Calculated properties

formula  case  theory  remark  result
free-standing (101) slab of tetragonal (P42/nmc) Hf$_{0.5}$Zr$_{0.5}$O$_2$ with 5 cation layers  orientation given for a 3.6 Å × 3.6 Å × 5.2 Å cell, alternating hafnium and zirconium planes, 1×2 lateral cell, bare surfaces  r2SCAN on r2SCAN+rVV10 geometries  not checked against measurements; it may have no barrier to the lower form; only metastable  surface energy (mean of both faces) 1.25 J/m2; energy relative to the bulk monoclinic (P21/c) phase 465.3 meV per cation; magnitude of the difference between its faces' vacuum levels 0.04 eV
a free-standing (101) film of 5 cation layers cut from non-polar orthorhombic (Pbcn) ZrO2  indexed on a 5.0 × 5.6 × 5.2 Å cell, bare  one-shot HSE06 on r2SCAN+rVV10 orbitals and geometries  not checked against measurements; the Pbcn crystal isn't quite a minimum; it may have no barrier to the lower form; only metastable  surface energy (mean of both faces) 1.52 J/m2